First-principles data

gaseous WCp2⁺, cation of: bis(cyclopentadienyl)tungsten
functional: ωB97M-V//ωB97X-D3(BJ)
ground-state 2S + 1 value: 4